Compound; Space group; System; Theory; Result
monoclinic cobalt monogermanide; -; +4.5% biaxial strain in the (001) plane, other dimensions held; PBE; "mean distance to the nearest neighbour 2.453 Å; shortest distance from Ge to its first shell of neighbours 2.446 Å; longest distance from Ge to its first shell of neighbours 2.671 Å"
AlInC3N6; R3c; on the lattice of InGaC3N6; PBEsol; "mean distance to the nearest neighbour 1.390 Å; mean distance from the Al site to its 6 nearest neighbours 2.032 Å"
ordered Ga0.5Al0.5P0.5As0.5; Pmm2; +1% biaxial strain in the (001) plane, other dimensions held; PBEsol; "mean distance to the nearest neighbour 2.415 Å; shortest distance from P to its first shell of neighbours 2.395 Å; longest distance from P to its first shell of neighbours 2.397 Å"
AuCuSn2; R3; +2% biaxial strain in the (0001) plane, other dimensions held; r²SCAN; "mean distance to the nearest neighbour 2.671 Å; shortest distance from Cu to its first shell of neighbours 2.499 Å; longest distance from Cu to its first shell of neighbours 2.935 Å"
MnPt2CoB2; Cm; on the lattice of MnFe2CoB2; PBEsol; "mean distance to the nearest neighbour 2.021 Å; mean distance from the Pt site to its 15 nearest neighbours 2.452 Å"
Sb2O5; P21/c; +1.6% biaxial strain in the (100) plane, other dimensions held; r²SCAN; "mean distance to the nearest neighbour 1.954 Å; shortest distance from O to its first shell of neighbours 1.890 Å; longest distance from O to its first shell of neighbours 2.164 Å"
GeIn2Te4; -; 2D slab, +0.75% biaxial strain in its plane; r²SCAN; "mean distance to the nearest neighbour 2.918 Å; height between the outermost atoms 10.29 Å; shortest distance from In to its first shell of neighbours 2.875 Å; longest distance from In to its first shell of neighbours 3.197 Å"
ordered W0.5Mo0.5STe; P-6m2; +1% uniaxial strain along [0001], other dimensions held; PBE+D3(BJ); "mean distance to the nearest neighbour 2.572 Å; shortest distance from W to its first shell of neighbours 2.704 Å; longest distance from W to its first shell of neighbours 2.704 Å"